DFT results

HSE06+D3 run on PbRuO3 (P21/m), at 6 GPa finished: calculated Eg (direct) = 1.057 eV, directional harmonic mean hole mass ⟨1/mh*⟩⁻¹ = 0.569 m0